Simulation summary

When an unsaturated Ge bond with Ge_2Si back-bonds near the SiO2/Si0.25Ge0.75(001) interface, Si0.25Ge0.75 being strain-free (0.5 Å into the Si0.25Ge0.75 from interface 2, total charge 0, reaction: Ge• + H2 → Ge-H + H) is calculated with LC-ωPBE (remark: one path at one site in one model; the released atom ends up bonded, not free; the reactants have a lower arrangement; the same calculation in HSE06 missed its lab check), the ΔE_IS vs. DB⁰ + H2(g) is 0.74 eV.
We ran r²SCAN on Mn substituting for Si at the (011) twin boundary in C54 TiSi2 (one solute atom per 1.13 nm², with a the shortest axis and c the longest) (remark: not checked against measurements) and found that its lowest segregation energy, referenced to a substitutional site in bulk TiSi2 (negative values favour segregation) is -0.31 eV.
We ran HSE on the polar Pca2₁ phase of HfO2 with 6.25 cat.% B and compensating vacancies on 1.56% of O sites (stress-free, one quasi-random Hf30B2O63 cell, single domain, axis 1 the long one and 3 along the polarization as counted from fluorite) (remark: not checked against measurements) and found that its elastic stiffness constant C44 is 83 GPa, its elastic stiffness constant C55 is 66 GPa and its elastic stiffness constant C66 is 108 GPa.
When an interstitial Sn atom in OSG (SiCOH) with two methyl groups per three Si atoms (charge +2, Fermi level at mid-gap, mean over cells' lowest sites) is calculated with DD-PBE0 on r2SCAN geometries (remark: not checked against measurements; the glass is a bond-switching model), the solution energy relative to an isolated Sn atom is -0.03 eV.